Computed values

According to HSE06 ΔSCF, a Si atom (bonded to 3 O at 1.63 to 1.65 Å and 1 Si at 2.39 Å; 1.8 Å from the defect's centre; 0.1 Å into the amorphous SiO2 from the interface) at a Si vacancy (charge 0; 0.6 Å into the Si from the interface) in a stack of SiO2 on Si(001) (model 3) (remark: atoms' shifts narrowly missed their lab check; one small model of the interface; includes a wider rearrangement of the stack; atoms move off their sites; the frozen core made Si's shifts 12% too large in test molecules; includes this model's interface dipole) has a core-level Si 2p binding-energy shift (relative to the mean line inside the Si without the defect) of 2.99 eV.